YAl2N3 (yttrium aluminum nitride) in Cmc21, interstitial S atom | the study of a defect (r²SCAN, against HSE06's band edges) | E_form (mid-gap Fermi level, growth conditions favoring the defect) 5.01 eV | interstitial formation energy at mid-gap (elemental reference) 2.83 eV
Ba2Cu2S3 (barium copper sulfide) in C2/m, interstitial Cu | the study of a defect (r²SCAN+rVV10, against HSE06's band edges) | E_form (mid-gap Fermi level, growth conditions favoring the defect) 0.91 eV | interstitial formation energy at mid-gap (elemental reference) 0.91 eV
AgHg2AlS4 (silver mercury aluminum sulfide) in I-42m, Li dopant on an Al site | the study of a defect (r²SCAN, against HSE06's band edges) | E_form (mid-gap Fermi level, growth conditions favoring the defect) 1.55 eV
ν-dysprosium borate, interstitial Be atom | the study of a defect (r²SCAN, against HSE06's band edges) | E_form (mid-gap Fermi level, growth conditions favoring the defect) 1.58 eV | interstitial formation energy at mid-gap (elemental reference) 0.28 eV
ordered GaAs0.75P0.25 in P-43m, Mn dopant on a Ga site | the study of a defect (r²SCAN, against HSE06's band edges) | E_form (mid-gap Fermi level, growth conditions favoring the defect) 0.47 eV
14H-silicon carbide, interstitial O atom | the study of a defect (r²SCAN, against HSE06's band edges) | E_form (mid-gap Fermi level, growth conditions favoring the defect) 5.31 eV | interstitial formation energy at mid-gap (elemental reference) 1.08 eV
sinoite (disilicon dinitride oxide), interstitial Al atom | the study of a defect (r²SCAN, against HSE06's band edges) | E_form (mid-gap Fermi level, growth conditions favoring the defect) 5.35 eV | interstitial formation energy at mid-gap (elemental reference) 4.07 eV
pyrite-type magnesium fluoride, N dopant on a F site | the study of a defect (r²SCAN, against HSE06's band edges) | E_form (mid-gap Fermi level, growth conditions favoring the defect) 5.45 eV
LaBiO3 (lanthanum bismuth oxide) in R3c, interstitial Fe atom | the study of a defect (r²SCAN, against HSE06's band edges) | E_form (mid-gap Fermi level, growth conditions favoring the defect) 2.92 eV | interstitial formation energy at mid-gap (elemental reference) 1.66 eV
ordered ZnSe0.875S0.125 in F-43m, Se on the S site | the study of a defect (r²SCAN, against HSE06's band edges) | E_form (mid-gap Fermi level, growth conditions favoring the defect) -0.13 eV | E_form (lowest-energy defect site, midgap E_F, growth conditions favouring the defect) -0.13 eV
ordered Ga0.25Al0.75P in P-43m, vanadium dopant on an Al site | the study of a defect (r²SCAN, against HSE06's band edges) | E_form (mid-gap Fermi level, growth conditions favoring the defect) 1.58 eV
dolomite-type SrSn(BO3)2, interstitial S atom | the study of a defect (r²SCAN, against HSE06's band edges) | E_form (mid-gap Fermi level, growth conditions favoring the defect) 3.95 eV | interstitial formation energy at mid-gap (elemental reference) 3.71 eV